BaSrPb4As4 (space group P2/m) was studied in r2SCAN+rVV10, where its average nearest-neighbor distance at the 3-coordinate Pb site equals 2.873 angstrom.